SnP<sub>2</sub>S<sub>6</sub> [R3, #146] by r2SCAN+rVV10 (remark: without LO-TO splitting) -> top zone-centre optical mode 565 cm⁻¹
cesium hydroselenate [P2<sub>1</sub>/c, #14], holes in the valence band by r2SCAN + SOC (remark: The holes are so heavy that they may hop rather than move in bands, which the calculation assumes) -> Seebeck coefficient α for a doping density of 1e+18/cm³ at 600 K 833 μV/K, Seebeck coefficient α for a doping density of 1e+19/cm³ at 600 K 634 μV/K, Seebeck coefficient α for a doping density of 1e+20/cm³ at 600 K 436 μV/K, Seebeck coefficient α for a doping density of 1e+21/cm³ at 600 K 237 μV/K
SiNF [Pmn2<sub>1</sub>, #31], holes in the valence band by HSE06 + SOC -> Seebeck coefficient α for a doping density of 1e+18/cm³ at 900 K 751 μV/K, Seebeck coefficient α for a doping density of 1e+19/cm³ at 900 K 553 μV/K, Seebeck coefficient α for a doping density of 1e+20/cm³ at 900 K 356 μV/K, Seebeck coefficient α for a doping density of 1e+21/cm³ at 900 K 173 μV/K
Ca2PtO4 [Cmmm] by r2SCAN -> first moment of the normalized calcium partial phonon density of states 233 cm⁻¹, first moment of the normalized platinum partial phonon density of states 184 cm⁻¹, first moment of the normalized oxygen partial phonon density of states 442 cm⁻¹